| crystal | case | functional | remark | result |
|---|---|---|---|---|
| In-Ga-Zn oxide (amorphous, 2:2:1 metal atomic ratio) | Zn atom (neighbours O at 1.91, 1.97, 2.00 and 2.07 Å; nearest metal Ga at 3.11 Å; 2.37 Å from the defect) at interstitial H (charge +1; as a hydroxyl; nearest metals Zn at 2.4 Å, Zn at 2.4 Å, In at 2.7 Å, In at 3.4 Å and Ga at 3.5 Å) | HSE06 on r2SCAN geometries | such values missed their lab check; a learned potential made the glass | zinc-67 quadrupolar coupling C_Q -16.8 MHz; electric field gradient asymmetry parameter 0.60 |
| In-Zn-O in the amorphous phase (In:Zn at. ratio 1:2) | Zn atom (bonded to 4 O; 3.83 Å from the defect) at an O vacancy (charge 0; the missing O was bonded to 1 In and 3 Zn; nearest metals In at 1.3 Å, Zn at 1.7 Å, Zn at 2.4 Å, Zn at 2.6 Å and Zn at 3.5 Å) | HSE06 on r2SCAN geometries | such values missed their lab check; a learned potential made the glass | zinc-67 quadrupolar coupling C_Q -15.8 MHz |
| In-Ga-Zn oxide (amorphous, 1:1:4 metal atomic ratio) | Zn atom (bonded to 4 O; 3.49 Å from the defect) at an O vacancy holding one H (charge -1; as H on metal; the missing O was bonded to 1 In and 3 Zn; nearest metals Ga at 1.5 Å, In at 1.8 Å, Zn at 2.5 Å, Zn at 2.6 Å and Zn at 3.3 Å) | LAK on r2SCAN geometries | such values missed their lab check; a learned potential made the glass; metals trap two of the electrons, and in HSE06 such forms are almost never as stable as charge +1 | zinc-67 quadrupolar coupling C_Q 14.1 MHz |
| amorphous InGaZnO4 of low density (4.75 g/cm³) | Zn atom (bonded to 5 O at 1.98 to 2.26 Å), defect-free, quenched sample 8 | HSE06 on r2SCAN geometries | such values missed their lab check; a learned potential made the glass | zinc-67 quadrupolar coupling C_Q 21.4 MHz |
| Ga-Zn-O in the amorphous phase (Ga:Zn at. ratio 1:5) | Zn atom (bonded to 4 O; 3.45 Å from the defect) at an O vacancy holding two H (charge 0; as two H on metals; the missing O was bonded to 4 Zn; nearest metals Zn at 1.7 Å, Zn at 1.8 Å, Zn at 2.8 Å, Zn at 2.9 Å and Zn at 3.7 Å) | r2SCAN | such values missed their lab check; a learned potential made the glass; the sign means little, as η is near 1 | zinc-67 quadrupolar coupling C_Q -6.7 MHz; electric field gradient asymmetry parameter 0.90 |
| In-Ga-Zn oxide (amorphous, 1:2:1 metal atomic ratio) | Zn atom (bonded to 5 O; 3.06 Å from the defect) at interstitial H (charge -1; as H on metal; nearest metals Zn at 1.7 Å, Ga at 1.9 Å, Ga at 2.5 Å, Ga at 2.8 Å and Zn at 3.1 Å) | LAK on r2SCAN geometries | such values missed their lab check; a learned potential made the glass; usually not the lowest form at this charge; includes a lasting rearrangement of the glass | zinc-67 quadrupolar coupling C_Q -19.0 MHz |
| In-Zn-O in the amorphous phase (In:Zn at. ratio 1:3) | Zn atom (bonded to 4 O; 3.18 Å from the defect) at interstitial H (charge -1; as H on metal; nearest metals Zn at 1.7 Å, Zn at 1.7 Å, Zn at 2.9 Å, In at 2.9 Å and Zn at 3.1 Å) | r2SCAN | such values missed their lab check; a learned potential made the glass; usually not the lowest form at this charge | zinc-67 quadrupolar coupling C_Q 36.2 MHz; electric field gradient asymmetry parameter 0.41 |
| In-Ga-Zn oxide (amorphous, 5:1:6 metal atomic ratio) | Zn atom (bonded to 4 O; 3.77 Å from the defect) at an O vacancy holding one H (charge -1; as H on metal; the missing O was bonded to 1 In, 1 Ga and 1 Zn; nearest metals Ga at 1.6 Å, In at 2.2 Å, Zn at 2.9 Å, In at 3.3 Å and In at 3.5 Å) | HSE06 on r2SCAN geometries | such values missed their lab check; a learned potential made the glass; it may ionize in a larger cell; metals trap two of the electrons, and in HSE06 such forms are almost never as stable as charge +1; the sign means little, as η is near 1 | zinc-67 quadrupolar coupling C_Q 19.4 MHz |